formula & symmetry & method & result \\
\hline
LaScTe3 & Pnma & r2SCAN+rVV10 & magnitude of the Sc quadrupole coupling constant 7.51 MHz; highest nuclear quadrupole resonance frequency of scandium 1.60 MHz \\
Au4Zn2In intermetallic & #63 & DFT-r2SCAN & magnitude of the In quadrupole coupling constant 357 MHz; highest nuclear quadrupole resonance frequency of indium 59.0 MHz \\